1. Ti3Ru (110) in Fm-3m, cubic, 6.6 Å thin film: HSE computed band gap 0.00 eV